Within DFT (r2SCAN), orthorhombic Ba2 Cu1 F6 (#64) is found to have a magnetic moment of 0.11 μB per atom.
triclinic Ge9 Ru8 Si3 (#1) was studied in TPSSh (remark: doubtful: it includes the strain energy of another functional's geometry), where its E_mix (ref. Ru2Ge3 and Ru2Si3, both P-4c2) equals 11.86 meV atom⁻¹.